{"formula": "zinc-blende InAs", "sg": "F-43m", "case": "Pb on In's site, charge +1", "xc": "r2SCAN", "remark": "the host's gap nearly or wholly closes in this functional", "onsite force constant Φii of the lead atom along any direction [eV/Å²]": 8.5}